Computed values

- Pt₃Ni(100) slab (space group I4/mmm, No. 139), 7.7-Å-thick slab: DFT-PBEsol magnetization M 0.31 Bohr magnetons per atom
- hexagonal zirconium monoxide(10-10) slab, 16.7-Å-thick slab: DFT (r2SCAN) E_vac − E_F 3.69 eV